TiW2 (C2/m) by DFT (PBE) => DOS within ~0.2 eV of E$_F$ 0.911 states/eV per atom
In2AlAs2Sb (P3m1), (11-20) surface, 8.7 Å film by MS2 => EA 3.96 eV
body-centered cubic V, (110) face, thickness t = 12.6 Å by DFT (PBEsol) => vacuum work function 4.86 eV; vs lab value: V (Im-3m): work function 4.3 eV (bulk)
Ba2HfPbO6 (P4/mmm) by DFT (PBE) => length of lattice vector a 4.271 Å, lattice constant c 8.524 Å, mass density 8.076 g/cm^3, mean nearest-neighbor separation 2.288 Å, average bond length from Pb to its 6 closest atoms 2.155 Å